Computed values

- zinc blende GaN with Zn on 25% of the cation sites and Ge on 25% of the cation sites, stress-free, one quasi-random Ga24Zn12Ge12N48 cell: HSE06 on r2SCAN+rVV10 geometries (remark: not checked against measurements) valence band edge relative to the wurtzite VBM, with levels aligned at the anions -0.09 eV, CBM offset from the wurtzite phase with alignment at the anions -0.07 eV
- tetragonal MoSi2 [I4/mmm], vacancy-assisted cadmium migration, on Si's site, paired with a vacancy of Si, rich limits set by the pure elements or spontaneous vacancies, ignoring other compounds: RPBE on r2SCAN geometries (remark: the same calculation in r2SCAN missed its lab check; may not be converged with the cell's size; diffusion in real samples may be far faster) Mo-rich activation energy for diffusion via equilibrium vacancies 2.24 eV, Si-rich activation energy for diffusion via equilibrium vacancies 2.93 eV
- 4H-SiC [P63mc], nearest-neighbor O_{i}–C_{i} pair, net spin 1 μB at charge +1 and 0 μB at charge 0: HSE mass-weighted lattice relaxation ΔQ between the +1 and 0 charge states 2.05 amu^½ Å, maximum atomic displacement between charge states +1 and 0 0.41 Å
- InAlP2 [P-4m2], Pd on In's site: DD-RSH-CAM Pd–P nearest-neighbour bond length for charge -2 2.37 Å, off-centre displacement of the Pd atom at charge -2 0.05 Å
- a-SiO2 terminated by OH at an areal density of 4.1 nm⁻², band of the bend of OH bonded to Si (the 2nd highest in wavenumber of 3 such; one mode per cell) at the reacting site before the step O-H* + SiMe3(OMe) → O-SiMe2(OMe)* + CH4, 1.5 nm² cell: r2SCAN+rVV10 (remark: one small patch, and a learned potential made the glass) fraction of the band's vibrational character from the assigned motion 77 %
- dissociation of adsorbed H2 into 2 adsorbed H on Si-terminated TaSi2(10-12) precovered with Si at 11.8 atoms/nm², 1.53 nm² cell: rev-vdW-DF2 H–H separation in the transition state of the bond undergoing scission 1.01 Å, magnitude of the TS imaginary frequency with the slab atoms held fixed 931 cm⁻¹, q_Bader(ads) at the TS -0.34 e, zero-point energy contribution to the forward activation barrier -0.04 eV
- interstitial B at the Σ5 (310)[001] symmetric tilt grain boundary in fluorite CoSi2, one solute atom per 0.89 nm²: r²SCAN (remark: not checked against measurements; it's nearly two separate defects in one place) segregation energy from its most stable form, which pushes one Co off its site into an interstice, in bulk CoSi2 (negative if bound) (most stable site) -1.08 eV
- amorphous InGaO_x (In/Ga = 2/1), O atom (bonded to 3 In and 1 Ga; 2.74 Å from the defect) at an O vacancy holding one H (charge +1; as H on metal; the missing O was bonded to 4 In; nearest metals In at 2.0 Å, In at 2.2 Å, In at 2.3 Å, In at 2.6 Å and In at 3.6 Å): r²SCAN (remark: such values missed their lab check; a learned potential made the glass) C_Q(¹⁷O) 2.91 MHz, asymmetry parameter of the nuclear quadrupole interaction 0.21
- a-Al3O3N, one Ne atom, at one cell's bottleneck, centred 1.84 Å from the nearest atom of the undisturbed glass, closest contact Ne to Al 2.04 Å, at the transition state: r2SCAN+rVV10 (remark: a learned potential made the glass; bonds of the glass change; what the saddle joins is unconfirmed; the barrier is only a lower bound for its path) highest harmonic eigenfrequency of the guest with the glass immobilised 450 cm⁻¹, 2nd highest harmonic frequency of the guest (host atoms fixed) 320 cm⁻¹
- Si(110), with one H on each top Si atom, O atom (in CH3O2; bonded to H and C) of reacted HCOOH (turned into CH3O2 (with H from the slab, on Si)), coverage 0.80 per nm²: HSE06 ΔSCF on r2SCAN+rVV10 geometries (remark: other products may be lower) O 1s BE (vs. E_vac of the adsorbate-free surface, one-point calibration to experiment) 537.77 eV
- gaseous TiMeCl, name: chloro(methyl)titanium: G0W0@ωB97X-D3(BJ)//ωB97X-D3(BJ) (remark: not checked against measurements) binding energy of occupied level 7, counted from the highest, with levels of like energy grouped 12.2 eV, binding energy of occupied level 8, counted from the highest, with levels of like energy grouped 12.3 eV, binding energy of occupied level 9, counted from the highest, with levels of like energy grouped 13.7 eV, binding energy of occupied level 10, counted from the highest, with levels of like energy grouped 21.5 eV, binding energy of occupied level 11, counted from the highest, with levels of like energy grouped 23.7 eV
- a-In–Ga–Zn–O with cation ratio In:Ga:Zn = 4:1:1, O atom (of a hydroxyl; neighbours In at 2.09 Å (which has 5 O), In at 2.28 Å (6 O), In at 2.41 Å (6 O); H at 0.972 Å; 0.97 Å from the defect) at interstitial H (charge +1; as a hydroxyl; nearest metals In at 2.5 Å, In at 2.5 Å, In at 2.8 Å, In at 3.0 Å and In at 3.3 Å), 1 eV broadening, energy scale calibrated to ZnO's measured peak: r2SCAN with a full core hole (remark: such values missed their lab check; a learned potential made the glass) E_onset (O K-edge, σ = 0.25 Mb) 533.14 eV, O K-edge XAS centroid (528–548 eV) 539.33 eV, energy position of peak 1 of 3 in the O K-edge X-ray absorption near-edge structure 535.7 eV, photon energy of O K-edge absorption peak 2 of 3 538.0 eV, O K-edge XAS peak energy E_peak (3rd of 3) 540.7 eV
- amorphous In-Ga-Zn oxide (In:Ga:Zn = 2:1:2), O atom (bonded to 2 Ga and 2 Zn; 3.55 Å from the defect) at an O vacancy holding one H (charge -1; as H on metal; the missing O was bonded to 1 In, 1 Ga and 1 Zn; nearest metals Ga at 1.8 Å, Zn at 1.9 Å, Zn at 2.5 Å, In at 2.7 Å and Ga at 3.6 Å): LAK on r2SCAN geometries (remark: such values missed their lab check; a learned potential made the glass; it may ionize in a larger cell; metals trap two of the electrons, and in HSE06 such forms are almost never as stable as charge +1; the sign means little, as η is near 1) C_Q(¹⁷O) 2.30 MHz
- trigonal Cu2Al3 [P-3m1], nearest-neighbor V_{Al}–O_{i} pair, vacancy on the 2d Al site: RPBE + defect scattering theory (remark: not checked against measurements; only metastable, as the same atoms are lower as a pair) direction-averaged residual resistivity per atomic percent in the dilute limit 25.7 μΩ cm per at.%
- Cd adatom on free-standing 1H-WS2 monolayer with a WS_3 vacancy cut from the upper face, one W removed with three of its S neighbours: r2SCAN+rVV10 (remark: not checked against measurements; leaving the opening costs more) through-sheet diffusion barrier from above, starting at the landing site 0.49 eV, Ea for penetration of the sheet from below, from the landing site 0.53 eV
- O3≡Si• dangling bond near the SiO2/Si0.75Ge0.25(001) interface, with the Si0.75Ge0.25 pseudomorphically strained to Si, 3.6 Å into the amorphous SiO2 from interface 2, total charge 0, reaction: Si-H + NH3 → Si-NH2 + H2: r2SCAN+rVV10 (remark: one path at one site in one model; the reactants have a lower arrangement; the products have a lower arrangement; not checked against measurements) ΔE = E_final − E_initial -0.31 eV
- wurtzite ZnO with Na on 8.33% of the cation sites and compensating vacancies on 4.17% of the O sites, stress-free, one quasi-random Zn44Na4O46 cell, single domain: HSE (remark: the same calculation in r2SCAN+rVV10 missed its lab check) piezoelectric coefficient d33 10.5 pm/V, piezoelectric coefficient d31 -5.1 pm/V, piezoelectric coefficient d15 -11.0 pm/V, d33,f with in-plane substrate clamping, along c 5.80 pm/V
- baddeleyite (ZrO2), nearest-neighbor H_{i}–Sc_{Zr} pair, charge -1, spin 1/2, about C1 symmetry, nucleus: Zr with 7 O at 2.09 to 2.26 Å, 3.35 Å from the atom with the most spin: HSE (remark: not checked against measurements; this charge is never the stable one) CQ(⁹¹Zr) -18.7 MHz, nuclear quadrupole coupling asymmetry η 0.18
- beta-Ga2O3 [C2/m], Mg on Ga's site next to Si on Ga's site, charge +1, spin 1/2, on the Ga site with 4 O at a mean 1.84 Å and the Ga site with 6 O at a mean 2.00 Å, about C1 symmetry, nucleus: Ga with 6 O at 1.94 to 2.09 Å, 2.09 Å from the atom with the most spin: HSE (remark: the isotropic part lacks core polarization) Fermi contact term for ⁶⁹Ga -43.9 MHz, anisotropic part (A∥ − a_iso)/2 of the ⁶⁹Ga hyperfine interaction -0.44 MHz
- MgO [Fm-3m], Fe on Mg's site, charge -1, spin 3/2, about D2h symmetry, nucleus: Mg with 6 O at 2.00 to 2.11 Å, 4.22 Å from the atom with the most spin, mean of 4 alike: DD-PBE0 on HSE06 geometries ²⁵Mg NQCC -5.29 MHz, N↑ − N↓ in the atom's Voronoi cell 0.003 electrons
- the reaction CH3NCH2* → CH3NCH* + H* on Al/Cu-terminated θ-CuAl2(101): optB88-vdW//rev-vdW-DF2 (remark: the same calculation in rev-vdW-DF2 missed its lab check) activation barrier relative to the adsorbed reactant 1.15 eV, Ea,app (from the gas-phase reactant) -0.50 eV
- β-Si3N4(0001) slab capped with 6.0 NH2/nm² and 6.0 NH/nm², etch step (*N)2(*NH)Ti(NH2) + HF(g) + H2O(g) → (*N)2(*NH)TiF + H2O(g) + NH3(g) (HF replacing NH2, with H2O as the proton's relay; Ti in place of the reacting Si atom), 1.50 nm² cell: transition-state theory on HSE06-D3(BJ)//r2SCAN+rVV10 (remark: r2SCAN+rVV10 missed its lab check on barriers; a higher saddle may lie on the way; a proton is already shared or passed in the adsorbed state) log10 k (k in s⁻¹, reaction from the adsorbed state, 25 °C) 7.8, log10 k (k in s⁻¹, reaction from the adsorbed state, 250 °C) 9.8, log10 k (k in s⁻¹, reaction from the adsorbed state, 600 °C) 11.0
- ferroelectric Pca21-phase Hf0.5Zr0.5O2 with uncompensated V_O (3.12% of O sites), (001) film at -2% biaxial strain, one quasi-random Hf16Zr16O62 cell, lowest unconstrained path found for polarization reversal in 32 formula units: r²SCAN (remark: not checked against measurements; a path that begins at a vacancy wasn't tried) energy barrier to polarisation reversal, ΔEb 32.9 meV per formula unit
- amorphous In-Zn oxide (In:Zn = 1:5), Zn atom (bonded to 4 O at 1.92 to 2.09 Å), defect-free, quenched sample 5: HSE06 on r2SCAN geometries (remark: such values missed their lab check; a learned potential made the glass) ⁶⁷Zn NMR quadrupolar coupling parameter C_Q 26.4 MHz
- near-interface Si dangling bond with one Ge and two Si back-bonds under HfO2/SiO2 on Si-strained Si0.75Ge0.25(001), 0.4 Å into the Si0.75Ge0.25 from interface 1, the upper (001) face of Si0.75Ge0.25 against SiO2, total charge 0, reaction: Si-H + H′2 → Si-H′ + HH′: HSE06 + transition-state theory with a kT/h prefactor (remark: one path at one site in one model; more than one step, with one saddle converged; this method missed its lab check) log10 of the ZPE-corrected forward rate constant in s⁻¹ at 125 °C -21.4, log10 of the ZPE-corrected forward rate constant in s⁻¹ at 400 °C -7.1, log10 of the reverse-reaction rate per second with zero-point vibrational energy correction, 125 °C -17.6, log10 of the reverse-reaction rate per second with zero-point vibrational energy correction, 400 °C -4.9
- gas-phase reaction ZrHCl3 + H2 → ZrH2Cl2 + HCl: r2SCAN-D4//ωB97X-D3(BJ) (remark: the same calculation in ωB97M-V missed its lab check on transition metals' reaction enthalpies) enthalpy change from reactants to products at 298 K 210.7 kJ/mol
- rutile-phase TiO2 in which, per 16 formula units, Sb occupies 4 of the Ti sites and 1 Ti site is left empty, lowest arrangement found, stress-free, space group C2/m, the ideal rutile cell's axes a ≤ b, single domain at 0 K and fixed strain: LDA (remark: the same calculation in r2SCAN+rVV10 missed its lab check; the rutile cell can't hold a distortion that may lower it; functionals disagree over twofold along one direction; undoped rutile TiO2 comes out much too soft) directionally averaged static relative permittivity εr 74.2, static εr (E ∥ a) 80.0, εb(0) 83.6, c-axis static dielectric constant 59.2
- Ru(0001) + 1/4 ML O (hcp hollows, 2×2), band of the symmetric In-C stretch of CH3 bonded to In (one mode per cell) at the reacting site after the step InMe3 → InMe2* + Me*, 1.0 nm² cell: GGA-PBEsol (remark: not checked against measurements; another conformer than in r2SCAN+rVV10; the product may have lower forms) IIR per cell (E ⊥ surface) 6.2 km/mol
- aqueous-phase Ge–Ge cleavage reaction of Ge(GeH3)(OH)2-GeH3 (a cluster model for Ge) with F⁻, no further explicit waters, etchant at 1 mol/L, associative path: LC-ωPBE-D3(BJ)/SMD//B3LYP-D4 (remark: this method missed its lab check; with so few waters the separated reactants lie too high, so the etchant seems too reactive) Gibbs free energy of the product complex relative to the separated reactants at 25 °C -3.7 kJ/mol
- cubic C [Fd-3m], nearest-neighbor H_{i}–As_{C} pair, net spin 1 μB at charge +1 and 0 μB at charge 0, in a metastable form at charge +1: HISS (remark: the pair isn't bound at some charges; such values missed their lab check) vertical optical emission energy, conduction band to defect, charge +1 before capture 3.02 eV, E_opt (vertical), electron photoionization to the conduction band from charge 0 4.08 eV, vertical emission energy for radiative hole capture at charge state 0 1.94 eV, vertical photoionization energy for hole emission from charge state +1 3.00 eV
- a-GeSe, reaction Ge-Ge + HF → Ge-F + H-Ge of one molecule with one Ge-Ge bond, at one 2.53 Å bond picked as typical, with the attacked Ge bonded to 2 Se and 2 Ge, and the leaving Ge to 2 Se and 2 Ge at angles of 95°, 108° and 139° to the bond: r2SCAN+rVV10 (remark: barely checked against measurements; a learned potential made the glass; probably about 0.2 eV too low, to judge by coupled cluster on molecules) transition-state energy relative to the gas-phase molecule and pristine glass 1.59 eV, barrier to reaction from the molecule's energetically most favourable state beside the bond 1.87 eV
- an extra Co atom in amorphous Sc2O3, charge 0, mean over cells: r²SCAN (remark: a learned potential made the glass) Bader charge of cobalt (Co) at the saddle point of the diffusion hop 0.38 e, total magnetic moment at the transition state of migration 1 μ_B, nearest-neighbour distance of Co at the migration saddle point 1.90 Å, E_strain(TS) of the amorphous host, migration 1.16 eV